Compound & System & Theory & Remark & Shortest axis of the pseudocubic unit cell [Å] & Intermediate pseudocubic lattice constant [Å] & Longest cell edge in the pseudocubic setting [Å] \\
\hline
scandium- and tantalum-codoped HfO$_{2}$, space group Pbcn (No. 60), cation-site fractions 3.12% Sc and 3.12% Ta & relaxed lattice parameters and positions (zero stress), one Hf$_{30}$ScTaO$_{64}$ SQS, no configurational averaging & r²SCAN+rVV10 & not checked against measurements & 4.893 & 5.200 & 5.712 \\
tetragonal P42/nmc ZrO$_{2}$ with Sr substituting 6.25% of the cation sites and charge-compensating vacancies on 3.12% of the O sites & lattice-matched to the polar phase's (111) plane under 0% biaxial strain, own minimum-energy orientation, cation disorder from a single Zr$_{30}$Sr$_{2}$O$_{62}$ SQS & PBEsol & not checked against measurements & 5.091 & 5.123 & 5.180 \\
tetragonal polymorph of ZrO$_{2}$ (P42/nmc) with cerium replacing 6.25% of the host cations & lattice-matched to the polar phase's (111) plane under 0% biaxial strain, own minimum-energy orientation, cation disorder from a single Zr$_{30}$Ce$_{2}$O$_{64}$ SQS & r2SCAN & not checked against measurements & 5.114 & 5.118 & 5.253 \\
monoclinic (P21/c) ZrO$_{2}$ where Gd and Ce occupy 12.5% and 6.25% of the cation sites and compensating vacancies occupy 3.12% of the O sites & relaxed lattice parameters and positions (zero stress), one Zr$_{26}$Gd$_{4}$Ce$_{2}$O$_{62}$ SQS, no configurational averaging & r²SCAN+rVV10 & not checked against measurements & 5.224 & 5.234 & 5.394 \\